non-polar orthorhombic Hf0.5Zr0.5O2 (space group Pbcn) co-doped with 6.25 cat.% Ba and 6.25 cat.% W, zero stress, one Hf14Zr14Ba2W2O64 special quasirandom structure (SQS) by r2SCAN+rVV10 => V/N_cation 36.52 Å³
a-Ga-Zn-O (cation ratio Ga:Zn = 2:1), O atom (bonded to 2 Ga and 1 Zn at 1.85 to 1.95 Å), pristine, quenched model 6 by r2SCAN with semicore states (remark: such values missed their lab check; a learned potential made the glass) => ¹⁷O NMR quadrupolar coupling parameter C_Q -3.58 MHz
gaseous CuCp(NMe3), name: (cyclopentadienyl)(trimethylamine)copper by binary-encounter-Bethe (BEB) theory on G0W0 levels//ωB97X-D3(BJ) (remark: not checked against measurements) => Maxwellian electron-impact ionization rate coefficient at Te = 2 eV 1.6e-15 m³/s, Maxwellian electron-impact ionization rate coefficient at Te = 3 eV 8.4e-15 m³/s, Maxwellian electron-impact ionization rate coefficient at Te = 5 eV 4.3e-14 m³/s, Maxwellian electron-impact ionization rate coefficient at Te = 10 eV 2e-13 m³/s
bilayer In2S3 in the α-In2Se3 structure, fourfold sides facing inward, on the sliding path from AcBbA BcCaB to AcBbA CaAbC stacking, biaxial strain ε = -4%, site order: bottom to top, uppercase = anion by DFT (LDA) (remark: not checked against measurements; a layer's own planes slip at some shifts, so it may keep its form only by symmetry) => line energy of a shear domain wall in the Frenkel-Kontorova model 0.657 eV/nm, tensile domain wall energy γDW from the Frenkel-Kontorova model 1.242 eV/nm, width of a tensile domain wall in the Frenkel–Kontorova model 7.58 nm
amorphous phase of In-Ga-Zn-O with 2:1:3 cation stoichiometry, O atom (bonded to 2 In and 2 Zn; 3.47 Å from the defect) at an O vacancy holding one H (charge +1; as H on metal; the missing O was bonded to 2 In, 1 Ga and 1 Zn; nearest metals Ga at 1.7 Å, In at 2.2 Å, In at 2.5 Å, Zn at 2.5 Å and Ga at 3.2 Å) by HSE06 on r2SCAN geometries (remark: such values missed their lab check; a learned potential made the glass) => ¹⁷O NMR quadrupolar coupling parameter C_Q -2.62 MHz
N(O) substitutional point defect at the 180° domain wall with (010) wall plane in FE orthorhombic Pca2_1 ZrO2, unflipped tetragonal distortion, zero polar-layer shift across the wall, q = -1, defect at x = 0.25, y = 0.75, z = 0.25 of the nonpolar parent cell, 3-fold O site, areal density 1/(54 Å²) on the wall by PBEsol on r2SCAN+rVV10 geometries (remark: not checked against measurements; uncorrected for its images' field, which can attract the wall) => absolute domain-to-domain energy difference of the defect 0.001 eV
Rh (No. 225), cleavage fracture on a (111) plane decorated with Mn_Rh substitutional defects, 4.0 Mn atoms/nm² (1 per 4 primitive surface cells), charge-neutral supercell, cleaved between atomic layers 2.19 Å apart by DFT (r2SCAN) (remark: r2SCAN probably overstates the clean faces' magnetism) => decohesion energy without relaxation at a separation of 0.25 Å beyond the equilibrium interplanar spacing 0.413 J m-2, decohesion energy without relaxation at a separation of 0.45 Å beyond the equilibrium interplanar spacing 1.033 J m-2, decohesion energy without relaxation at a separation of 0.65 Å beyond the equilibrium interplanar spacing 1.682 J m-2, decohesion energy without relaxation at a separation of 0.9 Å beyond the equilibrium interplanar spacing 2.404 J m-2, decohesion energy without relaxation at a separation of 1.4 Å beyond the equilibrium interplanar spacing 3.422 J m-2, decohesion energy without relaxation at a separation of 2.2 Å beyond the equilibrium interplanar spacing 4.160 J m-2
zinc-blende GaP, Zr-on-Ga substitution (Zr(Ga)), charge -1, spin 1, about Td symmetry, nucleus: Ga with 4 P at 2.35 to 2.36 Å, 7.72 Å from the atom with the most spin, mean of 12 alike by r2SCAN on HSE06 geometries (remark: the isotropic part lacks core polarization; in a test radical the isotropic part was over 25% off the all-electron value) => gallium-69 contact hyperfine constant 5.37 MHz, ⁶⁹Ga anisotropic hyperfine parameter b (A∥ = a + 2b) 0.20 MHz
Mo (No. 229), I interstitial (I(i)), ground-state configuration, I in 9-fold Mo coordination, matrix Mo forced out of lattice positions, gaseous I2 as iodine reservoir by RPBE on rescaled r2SCAN geometries (remark: not checked against measurements; the small cell strains the interstitial, raising its energy) => E_sol (no ZPE) 10.65 eV, solution energy including r2SCAN zero-point energy 10.68 eV
orthorhombic antipolar HfO2 (space group No. 61, Pbca) containing aluminum on 12.5% and tungsten on 6.25% of its cation sites, zero stress, one Hf26Al4W2O64 special quasirandom structure (SQS) by DFT-PBEsol (remark: not checked against measurements) => energy referenced to the polar Pca21 structure 16.9 meV per formula unit
bare TiN(100), I atom (in I3Si; bonded to Si, and to Ti of the surface; one of 2 alike) of reacted SiI4 (split into I3Si (on Ti) and I (on Ti)), coverage 0.86 per nm² by r2SCAN+rVV10 (remark: other products may be lower) => bonded I–Si distance 2.58 angstrom, length of the I-Ti bond to the substrate 3.02 angstrom, height relative to the topmost heavy atom of the surface before adsorption 2.9 angstrom
Ni3Al (No. 221), N interstitial migration, N surrounded by 3 Ni and 1 Al at the rate-determining saddle point for three-dimensional diffusion by DFT (r2SCAN) (remark: run without spin, though r2SCAN would give the crystal moments) => N Bader charge -1.25 e, QTAIM atomic basin volume of N 8.9 Å³
Si on Hf's site near the interface of monoclinic HfO2(001) on amorphous SiO2, 0.4 Å into the monoclinic HfO2 from interface 2, at a site bonded to 7 O by HISS (remark: one site in one model; involves a charge at which the stack's own anions bond to each other; the same calculation in HSE06 missed its lab check) => ε(+2/0) − E_VBM (monoclinic HfO2) 1.82 eV
RuAl (Pm-3m), randomly placed Zr atoms on Al sites, 6.1 per 100 lattice sites, or 12% of the Al sites by DFT-PBEsol => root mean square deviation (RMSD) of atomic positions from the lattice sites 0.06 angstrom, largest eigenvalue of the strain tensor relative to the volume-matched perfect crystal, in any cell, accurate to within 2 points 0.2 %
Pt (No. 225), freestanding 0.68 nm thick membrane with (111) surface orientation, made, slab of 3 atomic layers, ordered Cl adlayer (7.5 atoms/nm²) on the top surface by DFT-PBEsol => Cl height above the topmost atom of the film 1.93 angstrom, shortest Cl–Pt adsorbate–substrate distance 2.39 angstrom
Si(100)-(2×1), with one Cl on each dimer atom, etch step (*Si)2(*SiCl)SnCl → the surface without it + SnCl2(g) (SnCl2 leaving, with its neighbour's Cl; Sn in place of the reacting Si atom), 1.18 nm² cell by HSE06-D3(BJ)//r2SCAN+rVV10 (remark: for the first to leave a perfect terrace; its k-points omit Γ, so the gap may be too wide; other bonds change too) => calculated electronic gap of the thin product slab (surface states included, no gas-phase products present) 1.13 eV, E_HOMO − E_vac of the slab (after the step, any gaseous product desorbed) -6.32 eV, lowest unoccupied energy level of the slab relative to vacuum after the reaction step and removal of any gaseous product -5.19 eV